As₉Se₂S₄ (P-1) by HSE06+D3(BJ) (remark: doubtful: it includes the strain energy of another functional's geometry) -> enthalpy of mixing ΔH_mix from the R-3m end members As₃Se₂ and As₃S₂ 1.649 meV atom⁻¹